Computed values

Sn<sub>6</sub>Rh<sub>4</sub>Zr (space group I-42m) by r²SCAN → reflectance (450 nm) 50 %, reflectance (550 nm) 50 %, reflectance (633 nm) 45 %, reflectance (650 nm) 45 %